First-principles data

Formula & Case & Functional & Remark & log10 of the rate in s⁻¹, normalized per bond, at the equilibrium gas loading for 1 bar and 400 °C & log10 of the rate in s⁻¹, normalized per bond, at the equilibrium gas loading for 1 bar and 900 °C \\
\hline
glassy Hf2Si2O5N2 & reaction Si-N + HBr → Si-Br + H-N of one molecule with one Si-N bond, for one 1.78 Å bond between the attacked Si (bound to 2 O, 2 N) and the leaving N (bound to 1 Si, 3 Hf, at 98°, 112° and 136° to the bond), selected for a low-energy transition state & transition-state theory on r2SCAN+rVV10 & not checked against measurements; a learned potential made the glass; other bonds change too; the search is unsure in glasses with a metal; the highest of 2 saddles; rough, as the saddle's unstable mode wasn't resolved; a higher saddle may lie on the way; no tunnelling or back reaction & -11.0 & -4.2 \\